Simulation summary

DFT (r2SCAN) predicts that LuAgMg2S4 (space group Cmmm, No. 65) has a mass density of 4.93 g/cm^3, a formation energy ΔEcp relative to the most competing phases of 54 meV per atom and a cohesion energy of 4.35 eV atom⁻¹.
DFT (r2SCAN) gives Lu6Th2V5Re3B32 (space group Pm, No. 6) a largest site-resolved magnetic moment of 0.62 μB, an absolute spin polarisation at the Fermi level of 0.00 % and an energy change from FM to the most stable non-FM ordering of -8 meV per magnetic atom.
hybrid DFT (HSE06) gives CuInCr4S8 (space group F-43m) (temperature: 300) a 4ph share of the total scattering rate of heat-carrying phonons at 300 K (HSE06 phonon BTE) of 6.1 % and a phonon MFP at 50% of cumulative κL at 300 K from the HSE06 Boltzmann transport equation of 172.3 nm.
a fit to the RPA's screening (on r2SCAN's bands) gives anatase TiO2 a range-separation parameter of 1.39 Å⁻¹.